Calculated properties

Task: estimate the HSE06 hybrid DFT result for triclinic Cs2KRbAgAuP2 (P1, no. 1) (remark: doubtful: it includes the strain energy of another functional's geometry).
Answer: mixing enthalpy with respect to Pm Cs2KRbAu2P2 and Pm Cs2KRbAg2P2 0.841 meV atom⁻¹